Computed values

Crystal  Symmetry  Functional  Theoretical min. direct gap (G0W0, incl. SOC) [eV]  Theoretical direct QP gap minus fundamental QP gap (G_0W_0, SOC included) [eV]
Pb2CdS2F2  P42/nmc, tetragonal  G0W0 from r²SCAN (with r²SCAN's spin-orbit coupling added)  3.19  0.39
Y3O3(OH)Se  R-3m, rhombohedral  G0W0 from r²SCAN (with r²SCAN's spin-orbit coupling added)  3.79  0.00
SrTeSe3  P212121, orthorhombic  G0W0 from r²SCAN (with r²SCAN's spin-orbit coupling added)  1.44  0.32
BaTa2MoO6  P-62m, hexagonal  G0W0 from r²SCAN (with r²SCAN's spin-orbit coupling added)  2.65  0.27
GaSb3S6  P21/m, monoclinic  G0W0 from r²SCAN (with r²SCAN's spin-orbit coupling added)  1.91  0.03
In4Sn3O12  P-1, triclinic  G0W0 from r²SCAN (with r²SCAN's spin-orbit coupling added)  3.10  0.03
NbTe2I2  P-1, triclinic  G0W0 from r²SCAN (with r²SCAN's spin-orbit coupling added)  1.22  0.05
Be2GeSiP4  I-4, tetragonal  G0W0 from r²SCAN (with r²SCAN's spin-orbit coupling added)  2.12  0.34
Sc2GaAlTe6  P21/m, monoclinic  G0W0 from r²SCAN (with r²SCAN's spin-orbit coupling added)  1.72  0.00
Hg2CdS3  Cc, monoclinic  G0W0 from r²SCAN (with r²SCAN's spin-orbit coupling added)  0.80  0.00
Li11Mg2Ga5Al6O24  C2/m  G0W0 from r²SCAN (with r²SCAN's spin-orbit coupling added)  8.11  0.00
Na2SbAsO6  R3, rhombohedral  G0W0 from r²SCAN (with r²SCAN's spin-orbit coupling added)  6.07  0.13
NaBeAlTe3  Cc, monoclinic  G0W0 from r²SCAN (with r²SCAN's spin-orbit coupling added)  3.69  0.17
arsenic pentoxide  P41212, tetragonal  G0W0 from r²SCAN (with r²SCAN's spin-orbit coupling added)  4.73  0.00
As2S3  I213  G0W0 from r²SCAN (with r²SCAN's spin-orbit coupling added)  3.90  0.17
Ca4Ta2O9  P-3c1, trigonal  G0W0 from r²SCAN (with r²SCAN's spin-orbit coupling added)  6.99  0.00
Ga2AlAs3  Pmn21, orthorhombic  G0W0 from r²SCAN (with r²SCAN's spin-orbit coupling added)  1.92  0.00
Ag2Hg2SiSe3S2  P21, monoclinic  G0W0 from r²SCAN (with r²SCAN's spin-orbit coupling added)  1.36  0.00
Sr2Bi2HfTa2O12  Pc, monoclinic  G0W0 from r²SCAN (with r²SCAN's spin-orbit coupling added)  4.12  0.00
AlSi4C4N  Cmc21, orthorhombic  G0W0 from r²SCAN  4.39  0.56
CsSbSe3  Immm, orthorhombic  G0W0 from r²SCAN (with r²SCAN's spin-orbit coupling added)  1.71  0.02
Hg2CdZn2Be3Te8  P-4  G0W0 from r²SCAN (with r²SCAN's spin-orbit coupling added)  1.99  0.00
B4As3S4  P-3, trigonal  G0W0 from r²SCAN (with r²SCAN's spin-orbit coupling added)  2.55  0.20
Pb2Si2O7  C2  G0W0 from r²SCAN (with r²SCAN's spin-orbit coupling added)  3.43  0.64